Simulation summary

NASICON-type SrMo2(PO4)3; DFT (r2SCAN); Mo magnetic moment 1.39 Bohr magnetons
tetragonal DyNbO4, O vacancy defect (VO); DD-RSH-CAM (remark: further charges may be stable; 4f levels left out); (2+/+) defect level above the top of the valence band 3.90 eV; (2+/+) defect level below the bottom of the conduction band 2.72 eV; (+/0) defect level above the top of the valence band 4.82 eV; (+/0) defect level below the bottom of the conduction band 1.80 eV
TiTa2O6 (P42/mnm); DFT (r2SCAN); DOS at E_F with SOC 0.07 per eV per atom; cohesive energy per atom with spin-orbit coupling (SOC) 7.12 eV per atom
InAl4Sb5 (Imm2), Co incorporated on the In sublattice (CoIn); r²SCAN+rVV10 with HSE06 band edges; number of unpaired electrons (q = 0) 2; number of unpaired electrons (q = -1) 3; number of unpaired electrons (q = -2) 2
α-Al2O3 (R-3c), interstitial H, in the growth that favours it most; r²SCAN with HSE06 band edges; midgap formation energy 2.51 eV
Ga4Sb3As (P-43m), (110) surface, ending in Ga2SbAs over Ga2Sb2, from the bulk band edges; r²SCAN+rVV10; electron affinity χ 4.57 eV
HgCdTe2 (P3m1), Hg vacancy defect (VHg); hybrid DFT (HSE06) (remark: further charges may be stable); (2+/0) defect level above the top of the valence band 0.03 eV; (2+/0) defect level below the bottom of the conduction band 0.59 eV; (0/2−) defect level above the top of the valence band 0.40 eV; (0/2−) defect level below the bottom of the conduction band 0.21 eV
(10-11)-oriented beta2-Na2ThF6 surface, top layer a half-occupied layer of F, then F and NaF; DFT (r2SCAN); surface energy γ 0.56 J/m²
(101)-oriented Zn2SnSe4 surface (I-42m), top layer Se, then Zn, from the bulk band edges; hybrid DFT (HSE06); IP 6.35 eV
ferroelectric LiTaO3 (R3c), interstitial P; DD-RSH-CAM; (5+/3+) defect level above the top of the valence band 3.69 eV; (5+/3+) defect level below the bottom of the conduction band 2.99 eV; (3+/3−) defect level above the top of the valence band 5.52 eV; (3+/3−) defect level below the bottom of the conduction band 1.16 eV
Bi2Al4O9 (Pbam), Mg on Al's site, site 4e at 0 0 0.26, in the growth that favours it most; r²SCAN with HSE06 band edges (remark: further charges may be stable); midgap formation energy 0.48 eV
MgZnSe2 (I-42d), Se self-interstitial (Se_i), growth conditions giving the lowest defect formation energy; r²SCAN+rVV10 with HSE06 band edges; midgap formation energy 1.65 eV